First-principles data

formula & space group & case & method & remark & result \\
\hline
PdNi7 & Fm-3m & neutral missing nickel atom (v_{Ni}) (next to 12 Ni), 32-site supercell & hybrid DFT (HSE06) & doubtful: the run may have ended in a false, metastable or unconverged electronic or spin state & mean density of states in a window of roughly ±0.4 eV centred on EF 0.409 states/eV per atom; spin polarization P close to the Fermi level -59.56 %; M_tot per cell 25.59 Bohr magnetons; largest single-site spin moment (m_max) 1.021 Bohr magnetons \\
MgScGa(10-10) & P-62m & thickness t = 6.0 Å & DFT (LDA) & - & mean density of states in a window of roughly ±0.2 eV centred on EF 1.034 states/eV per atom \\
Ag2SnSTe2 & Cm & selenium incorporated on the tellurium sublattice (Se_{Te}), 1/12 substitution & PBEsol+D3 & doubtful: it includes the strain energy of another functional's geometry & substitution energy -0.33 eV \\
InGaAsSb & P2221 & (110) surface, 8.6 Å film & DFT (r2SCAN) & - & γ_surf 0.47 J/m2 \\